Simulation summary

At the r²SCAN with spin-orbit coupling level, Cs3Pb3Bi (R3c) shows a r²SCAN-calculated overall uniaxial share of spin polarisation at the conduction band edge of 50 % and a valence-band-edge valley splitting calculated with r²SCAN of 0.000 meV.